Yb₂Pd₂In (No. 127) / r²SCAN / bulk modulus B0: 77 GPa